DFT results

a zero-bias junction of FE ZrO2(001) (Pca2_1) with V-terminated VN(111) on both sides (8 cation planes thick, rock-salt VN strained to fit the film, abrupt single-domain model, polarization counted from cubic fluorite, planes counted from the interface that the polarization points away from) was studied in r2SCAN+rVV10 (remark: not checked against measurements; the electrode is strained by up to 5.0%), where its layer-resolved out-of-plane cation–anion polar shift (cation layer 2) equals 0.29 angstrom, its layer-resolved out-of-plane cation–anion polar shift (cation layer 3) equals 0.30 angstrom, its layer-resolved out-of-plane cation–anion polar shift (cation layer 4) equals 0.31 angstrom, its layer-resolved out-of-plane cation–anion polar shift (cation layer 5) equals 0.31 angstrom, its layer-resolved out-of-plane cation–anion polar shift (cation layer 6) equals 0.31 angstrom and its layer-resolved out-of-plane cation–anion polar shift (cation layer 7) equals 0.31 angstrom.